cubic Y2O3 [Ia-3], vacancy of O next to a vacancy of O, charge +1, spin 1/2, about C2 symmetry, nucleus: Y with 5 O at 2.21 to 2.29 Å, 4.15 Å from the atom with the most spin, mean of 2 alike by PBEsol on HSE06 geometries (remark: hardly checked against measurements for such a metal; the orbital term is left out, and may be large; the isotropic part lacks core polarization) → isotropic hyperfine constant a of yttrium-89 -15.4 MHz, Y-89 axial HFCC b (A∥ = a_iso + 2b) -2.74 MHz